DFT results

With r2SCAN+U+rVV10, we obtain for CaFe2Br8 (space group C2/m) a n(Fe 3d) per atom summed over filled states of 5.9, a band center ε_3d − E_VBM of occupied Fe states of -5.37 eV, a n(Br 4p) per atom summed over filled states of 5.5 and a band center ε_4p − E_VBM of occupied Br states of -1.40 eV.
With r²SCAN, we obtain for rhombohedral Ag2Al7Gd3 (space group R-3m, No. 166) a n(Gd 5d) per atom summed over filled states of 2.3, a band center ε_5d − EF of occupied Gd states of -2.00 eV, a n(Gd 4f) per atom summed over filled states of 7.0, a band center ε_4f − EF of occupied Gd states of -5.26 eV, a n(Ag 4d) per atom summed over filled states of 9.7 and a band center ε_4d − EF of occupied Ag states of -5.91 eV.
Calculations on NiScIO6 (space group P-31c) with r²SCAN yield a n(O 2p) per atom summed over filled states of 5.0 and a band center ε_2p − E_VBM of occupied O states of -2.91 eV.
With r²SCAN, we obtain for tetragonal Ge2MgRh2Sr (space group P4mm, No. 99) a n(Rh 4d) per atom summed over filled states of 8.5, a band center ε_4d − EF of occupied Rh states of -3.06 eV, a n(Ge 4s) per atom summed over filled states of 1.6, a band center ε_4s − EF of occupied Ge states of -9.04 eV, a n(Ge 4p) per atom summed over filled states of 3.2 and a band center ε_4p − EF of occupied Ge states of -3.33 eV.
With r2SCAN+rVV10, we obtain for C3H5KN4O3S (space group P21/c) a n(N 2p) per atom summed over filled states of 3.2, a band center ε_2p − E_VBM of occupied N states of -4.10 eV, a n(H 1s) per atom summed over filled states of 0.6, a band center ε_1s − E_VBM of occupied H states of -5.35 eV, a n(S 3p) per atom summed over filled states of 1.4 and a band center ε_3p − E_VBM of occupied S states of -5.61 eV.
Calculations on tetragonal Ag2Ca4N (space group I4_1/amd, No. 141) with r²SCAN yield a n(Ag 4d) per atom summed over filled states of 9.9, a band center ε_4d − EF of occupied Ag states of -4.71 eV, a n(N 2p) per atom summed over filled states of 4.9 and a band center ε_2p − EF of occupied N states of -2.50 eV.
With r²SCAN, we obtain for monoclinic BaF4Hg (space group C2/c, No. 15) a n(Ba 5p) per atom summed over filled states of 5.9, a band center ε_5p − E_VBM of occupied Ba states of -9.17 eV, a n(Hg 5d) per atom summed over filled states of 9.9, a band center ε_5d − E_VBM of occupied Hg states of -3.87 eV, a n(F 2p) per atom summed over filled states of 5.8 and a band center ε_2p − E_VBM of occupied F states of -2.04 eV.
Calculations on rhombohedral B3Ba3FeO9 (space group R-3, No. 148) with r2SCAN+U yield a n(O 2p) per atom summed over filled states of 5.1 and a band center ε_2p − E_VBM of occupied O states of -2.60 eV.
Calculations on K2U7O22 (space group Pbam) with r²SCAN yield a n(K 3p) per atom summed over filled states of 6.0, a band center ε_3p − E_VBM of occupied K states of -11.61 eV, a n(U 6d) per atom summed over filled states of 1.6, a band center ε_6d − E_VBM of occupied U states of -3.54 eV, a n(U 5f) per atom summed over filled states of 2.5 and a band center ε_5f − E_VBM of occupied U states of -2.12 eV.
Calculations on monoclinic NbPd8Zn2 (space group C2/m, No. 12) with r²SCAN yield a n(Nb 4d) per atom summed over filled states of 3.9, a band center ε_4d − EF of occupied Nb states of -3.19 eV, a n(Pd 4d) per atom summed over filled states of 9.4, a band center ε_4d − EF of occupied Pd states of -3.00 eV, a n(Zn 3d) per atom summed over filled states of 10 and a band center ε_3d − EF of occupied Zn states of -7.21 eV.
With r2SCAN+rVV10, we obtain for monoclinic S4SnTl4 (space group P2_1/c, No. 14) a n(Tl 6s) per atom summed over filled states of 1.8, a band center ε_6s − E_VBM of occupied Tl states of -4.20 eV, a n(Tl 6p) per atom summed over filled states of 1.0, a n(Sn 5s) per atom summed over filled states of 1.1, a band center ε_5s − E_VBM of occupied Sn states of -8.28 eV and a n(Sn 5p) per atom summed over filled states of 2.0.
Calculations on monoclinic Ba6Br3IrP2 (space group C2/m, No. 12) with r2SCAN+rVV10 yield a n(Ba 5p) per atom summed over filled states of 6.0, a band center ε_5p − E_VBM of occupied Ba states of -12.67 eV, a n(Ir 5d) per atom summed over filled states of 9.0, a band center ε_5d − E_VBM of occupied Ir states of -0.65 eV, a n(P 3p) per atom summed over filled states of 5.0 and a band center ε_3p − E_VBM of occupied P states of -0.32 eV.
With r²SCAN, we obtain for trigonal FrLaO8Se2 (space group P-3, No. 147) a n(La 5d) per atom summed over filled states of 1.1, a band center ε_5d − E_VBM of occupied La states of -2.98 eV, a n(La 4f) per atom summed over filled states of 0.2, a band center ε_4f − E_VBM of occupied La states of -1.76 eV, a n(Se 4p) per atom summed over filled states of 1.4 and a band center ε_4p − E_VBM of occupied Se states of -4.90 eV.
With r²SCAN, we obtain for SrTh(BO3)2 (space group R-3) a n(O 2p) per atom summed over filled states of 4.9 and a band center ε_2p − E_VBM of occupied O states of -2.41 eV.
Calculations on monoclinic GeNiP3 (space group Cc, No. 9) with r²SCAN yield a n(Ni 3d) per atom summed over filled states of 8.8, a band center ε_3d − EF of occupied Ni states of -3.16 eV, a n(Ge 4s) per atom summed over filled states of 1.6, a band center ε_4s − EF of occupied Ge states of -8.75 eV, a n(Ge 4p) per atom summed over filled states of 2.6 and a band center ε_4p − EF of occupied Ge states of -4.38 eV.
Calculations on tetragonal AgCLa2Mn (space group P4/mmm, No. 123) with r²SCAN yield a n(Ag 4d) per atom summed over filled states of 9.7, a band center ε_4d − EF of occupied Ag states of -5.01 eV, a n(C 2p) per atom summed over filled states of 3.4 and a band center ε_2p − EF of occupied C states of -2.42 eV.
Calculations on Y6GeSi2S3 (space group C2/m) with r²SCAN yield a n(Si 3p) per atom summed over filled states of 3.2, a band center ε_3p − EF of occupied Si states of -1.41 eV, a n(S 3p) per atom summed over filled states of 4.7 and a band center ε_3p − EF of occupied S states of -4.41 eV.
Calculations on rhombohedral Ce2F4Te (space group R-3m, No. 166) with r2SCAN+U yield a n(Ce 5d) per atom summed over filled states of 1.2, a band center ε_5d − E_VBM of occupied Ce states of -5.01 eV, a n(Ce 4f) per atom summed over filled states of 1.2, a band center ε_4f − E_VBM of occupied Ce states of -0.63 eV, a n(Te 5s) per atom summed over filled states of 1.7 and a band center ε_5s − E_VBM of occupied Te states of -10.15 eV.
With r2SCAN+rVV10, we obtain for CuIn2AsSe2 (space group I-4m2) a n(Cu 3d) per atom summed over filled states of 9.8, a band center ε_3d − EF of occupied Cu states of -1.73 eV, a n(In 5s) per atom summed over filled states of 1.0, a band center ε_5s − EF of occupied In states of -6.52 eV, a n(In 5p) per atom summed over filled states of 1.6 and a n(As 4s) per atom summed over filled states of 1.5.
Calculations on orthorhombic Cd2Cl5Cs (space group Cmcm, No. 63) with r2SCAN+rVV10 yield a n(Cs 5p) per atom summed over filled states of 6.0, a band center ε_5p − E_VBM of occupied Cs states of -5.82 eV, a n(Cd 4d) per atom summed over filled states of 10, a band center ε_4d − E_VBM of occupied Cd states of -6.78 eV, a n(Cl 3p) per atom summed over filled states of 5.7 and a band center ε_3p − E_VBM of occupied Cl states of -1.45 eV.
Calculations on orthorhombic CrCuSrTe3 (space group Cmcm, No. 63) with r2SCAN+rVV10 yield a n(Te 5p) per atom summed over filled states of 4.8 and a band center ε_5p − EF of occupied Te states of -2.95 eV.
With r²SCAN, we obtain for rhombohedral Al3Au8 (space group R-3c, No. 167) a n(Au 5d) per atom summed over filled states of 9.7, a band center ε_5d − EF of occupied Au states of -5.17 eV, a n(Al 3p) per atom summed over filled states of 2.6 and a band center ε_3p − EF of occupied Al states of -4.51 eV.
Calculations on C18H13Cl2NO2 (space group P-1) with r2SCAN+rVV10 yield a n(N 2p) per atom summed over filled states of 3.5, a band center ε_2p − E_VBM of occupied N states of -3.51 eV, a n(Cl 3p) per atom summed over filled states of 5.1 and a band center ε_3p − E_VBM of occupied Cl states of -2.98 eV.
With r²SCAN, we obtain for Y3CoZn (space group P-1) a n(Y 4d) per atom summed over filled states of 2.2, a band center ε_4d − EF of occupied Y states of -1.48 eV, a n(Co 3d) per atom summed over filled states of 7.9, a band center ε_3d − EF of occupied Co states of -2.12 eV, a n(Zn 3d) per atom summed over filled states of 9.9 and a band center ε_3d − EF of occupied Zn states of -7.09 eV.